Calculated properties

Calculations on the reaction CH3OH* → CH3* + OH* on Mo(321) precovered with 1.2 PhEt per nm² (1.67 nm² cell, PhEt: ethylbenzene) with RPBE//rev-vdW-DF2 (remark: the clean surface's cell may differ in width) yield a change in apparent activation energy relative to the clean surface, both measured from the gas phase of 0.41 eV.
With r²SCAN+rVV10//rev-vdW-DF2, we obtain for the reaction Ru(cymene)(tmm)* → Ru(CH2C(CH)CH2)(cymene)* + H* on Ru(0001) precovered with 7.5 NH per nm² (1.59 nm² cell, cymene: p-cymene, tmm: trimethylenemethane) (remark: the same calculation in rev-vdW-DF2 missed its lab check on clean surfaces' barriers; the layer has a lower arrangement that the search missed; the clean surface's value is doubtful; it binds differently on the clean surface) a change in apparent activation energy relative to the clean surface, both measured from the gas phase of 1.24 eV.
With RPBE//rev-vdW-DF2, we obtain for the reaction Rh(MeCp)(chd)* → Rh(cyclo[CH2CHCHCHCHCH])(MeCp)* + H* on Rh(111) precovered with 7.6 O per nm² (1.57 nm² cell, chd: 1,3-cyclohexadiene) (remark: the layer has a lower arrangement that the search missed; the layer rearranges into a higher form than its reference, and a lower one may exist; the search may have missed a lower arrangement of the layer; it binds differently on the clean surface) a change in apparent activation energy relative to the clean surface, both measured from the gas phase of -0.15 eV.